Simulation summary

Q: What does r²SCAN+rVV10 give for the band of the O-H stretch of weakly hydrogen-bonded OH bonded to Hf and Si (one mode per cell) at the reacting site after the step O-HfCl3* + H → O-HfCl2* + HCl (earlier: HfCl4 binds at O-H and loses Cl as HCl) on hydroxylated (101) face of α-cristobalite SiO2 with 4.9 OH nm⁻² present as single silanols (cell area 1.6 nm²) (remark: not checked against measurements; the product may have lower forms)?
A: The infrared intensity I_⊥ (per cell, field perpendicular to the surface plane) is 0.7 km/mol.